First-principles data

In2GaAlAs4 [P-4m2], neutral In-site vacancy, 32-atom cell, chemical potentials of the pure elements / WC (remark: doubtful: it includes the strain energy of another functional's geometry) / E_form 3.3 eV
Au2Ag7Ga2 [C2/m], (110) surface, 9.3 Å film / DFT (LDA) / WF 4.7 eV
TaWCN [P-6m2], (11-20) surface plane, thickness t = 4.4 Å / hybrid DFT (HSE06) / DOS within ~0.2 eV of E_F 0.553 states/eV per atom
Sn3GeSi2N8 [R3m], neutral Si antisite on the N site (next to 1 Ge), 28-atom cell, chemical potentials of the pure elements / optB88-vdW (remark: doubtful: it includes the strain energy of another functional's geometry) / E_form 7.2 eV
D019 WIr3 [P63/mmc], (0001) surface, 4.4 Å film / DFT-PBEsol / DOS within ~0.2 eV of E_F 1.170 states/eV per atom
SnSiGe2 [C222], neutral Sn antisite on the Ge site (site 1 of 2), 24 atoms per supercell / RS-DDH / calculated widest gap in the density of states around E_F 0.562 eV / calculated ε(lowest unoccupied) − ε(highest occupied) 0.562 eV
Mg2GaBiO6 [R3], neutral Bi-site vacancy, 40 atoms per supercell / DFT (r2SCAN) / net spin magnetization integrated over the cell 5.002 Bohr magnetons / largest on-site spin moment 0.658 Bohr magnetons
Sr2SbBr [I4_1/amd] / DFT (LDA) (remark: doubtful) / conduction-band effective mass 0.24 m0
InGa3Se4Te4 [P1] / PET-MAD-S 1.6+D3(BJ) (machine-learned potential) / Debye temperature from elastic constants 188.3 K
Heusler TiCo2Al, Re substitutional on Ti, 1-in-8 replacement / OFR2 / DOS within ~0.4 eV of E_F 0.377 states/eV per atom / spin polarization near the Fermi level 87.13 % / net spin magnetization integrated over the cell 11 Bohr magnetons / largest on-site spin moment 0.932 Bohr magnetons
Ta5NbW [Cm] / PET-OMAD-S (machine-learned potential) / formation energy from the elements 0.0 eV per atom
CsRb3RhO4 [Cm] / DFT (r2SCAN) / total magnetic moment per atom 0.3 μ_B/atom
PbF3, thin (001)-oriented layer, around 9 angstroms thick, outermost fluorine swapped out for bromine / hybrid DFT (HSE06) / calculated band gap 3.2 eV
Ti2CAs [R-3m], (11-20) surface plane, thickness t = 7.9 Å / DFT-PBEsol / DOS within ~0.2 eV of E_F 0.409 states/eV per atom
BaAu2GaGe [P4/nmm], (100) surface plane, thickness t = 6.9 Å / HSE12s+SOC / DOS within ~0.2 eV of E_F 0.530 states/eV per atom
Fe2CoAl [Pmmm], Zn substitutional on Al, 1-in-8 replacement / vdW-DF2 / DOS within ~0.4 eV of E_F 0.794 states/eV per atom / spin polarization near the Fermi level -22.03 % / net spin magnetization integrated over the cell 38.83 Bohr magnetons / largest on-site spin moment 2.428 Bohr magnetons
KTaS5 [P2_1/c], neutral S-site vacancy (site 5 of 10), 56-atom cell, chemical potentials of the pure elements / DFT (r2SCAN) / E_form 0.5 eV
CoAl2Si2 [C2/m], (010) surface, 7.3 Å film / DFT-PBEsol / WF 4.8 eV
Ta3Nb3AsP5 [Cm], neutral P antisite on the Ta site (site 1 of 3), 36-atom cell, chemical potentials of the pure elements / DFT (LDA) (remark: doubtful: it includes the strain energy of another functional's geometry) / E_form 3.8 eV
LuH2O2Cl [Pnma], N substitutional on O (site 1 of 2), 1-in-16 replacement / DD-RSH-CAM / calculated ε(lowest unoccupied) − ε(highest occupied) 4.771 eV / net spin magnetization integrated over the cell 1 Bohr magnetons
Ta5Rh [P4/mmm], (110) surface plane, thickness t = 9.2 Å / MS-B86bl / WF 4.5 eV
CdHgSSe [Cm], neutral Cd antisite on the Hg site (next to 3 S and 1 Se), 32-atom cell, chemical potentials of the pure elements / r2SCAN+SOC (remark: doubtful: it includes the strain energy of another functional's geometry) / E_form -1.1 eV
Ba3MnSb2O9 [P-3m1] / PBEsol+DMFT / max. long-lived d moment (PM state) 4.760 Bohr magnetons / largest unscreened (instantaneous) d-shell local moment 4.786 Bohr magnetons
Hf4AlP [P4/mcc], Ti substitutional on Hf, 1-in-16 replacement / TM / energy of substitution 0.2 eV
RhPt4Cu7 [P-3m1] / DFT (r2SCAN) / DOS within ~0.4 eV of E_F 0.531 states/eV per atom
copper(I) nitride (Cu3N) [Pm-3m], Mo substitutional on Cu, 1-in-24 replacement / DFT-PBEsol (remark: doubtful: the moment doesn't fit the electron count, so bands are partly filled on this k-mesh) / net spin magnetization integrated over the cell 1.383 Bohr magnetons / largest on-site spin moment 0.595 Bohr magnetons
HfGeSe [P4/nmm], (100) surface plane, thickness t = 14.7 Å / r2SCAN+D3(BJ)-ATM (remark: doubtful: it includes the strain energy of another functional's geometry) / surface energy 1.5 J m-2
HfTa5Mo4 [P4/mmm] / DFT-PBEsol (remark: without LO-TO splitting) / highest-frequency Γ mode without LO–TO splitting 243 cm⁻¹
cesium nickel bromide (CsNiBr3) [P6_3/mmc], (11-20) surface plane, thickness t = 11.1 Å / DFT-PBEsol / E_vac − E_VBM 5.0 eV
VTaGe [P-62m] / MACE-MPA-0 (machine-learned potential) / formation energy from the elements -0.4 eV per atom
Ni5GeS2 [I4/mmm], atomically thin sheet, 2L / rVV10 / DOS within ~0.2 eV of E_F 0.680 states/eV per atom
YScN2 [C2], neutral Sc-site vacancy (site 3 of 3), 36 atoms per supercell / DFT-PBEsol (remark: doubtful: the moment doesn't fit the electron count, so bands are partly filled on this k-mesh) / calculated widest gap in the density of states around E_F 0.330 eV / calculated ε(lowest unoccupied) − ε(highest occupied) 0.000 eV